First-principles data

With r2SCAN meta-GGA, we obtain for YZr2Cu4Si4 (Immm) an elastic constant (C44) of 52.6 GPa, an elastic constant (C55) of 86.8 GPa and an elastic constant (C66) of 118 GPa.
With r2SCAN meta-GGA, we obtain for Ni9CuAl2 (P4/mmm) an elastic constant (C11) of 269 GPa, an elastic constant (C12) of 171 GPa, an elastic constant (C13) of 168 GPa, an elastic constant (C33) of 275 GPa, an elastic constant (C44) of 140 GPa and an elastic constant (C66) of 142 GPa.
Calculations on Nd2O2(O2) (C2/m) with r2SCAN meta-GGA yield an elastic constant (C46) of 12.1 GPa.
With r2SCAN meta-GGA, we obtain for Li2ZnSi (P63/mmc) an elastic constant (C11) of 158 GPa, an elastic constant (C12) of 28.0 GPa, an elastic constant (C13) of 6.5 GPa, an elastic constant (C33) of 79.3 GPa and an elastic constant (C44) of 31.3 GPa.